With PET-OMat-S (machine-learned potential), we obtain for ZnBiAsSe in R3m a lowest optical phonon at the zone centre (negative if imaginary) of 29.70 cm⁻¹.